Computed values

compound; system; functional; result
saddle-point configuration for an inward O hop at the Ru(10-10) surface; O at 1.4 at./nm², between its strongest binding sites on the surface and within 2.15 Å below it; rev-vdW-DF2; "vibrational frequency of O in the fixed host (lower of two modes across the path) 547 cm⁻¹; vibrational frequency of O in the fixed host (higher of two modes across the path) 668 cm⁻¹"
atomic O on the Si-terminated Mo3Si(110) surface; the most weakly bound atom of an adsorbed layer of 4.4 O atoms/nm² (3 per cell), with the others left on the surface, most stable site; rev-vdW-DF2; "vibrational frequency of O in the fixed host (lowest of three modes) 179 cm⁻¹; vibrational frequency of O in the fixed host (middle of three modes) 415 cm⁻¹; vibrational frequency of O in the fixed host (highest of three modes) 659 cm⁻¹"